## Ba2CaSc4In3O2 (space group I4/mmm)
r2SCAN results
atomic volume: 24.4 Å3/atom

## ErPt4In (space group #216)
r2SCAN results
density ρ: 16.32 g/cc
E_hull (compound itself excluded from the hull): 103 meV atom⁻¹
density of states at the Fermi level: 0.59 per eV per atom

## CdZn19Sn20N40 (space group #81)
HSE06 results
atomic volume: 13.5 Å3/atom

## Cd2Al2Te5 (space group #5)
HSE06+D3 results
atomic volume: 31.1 Å3/atom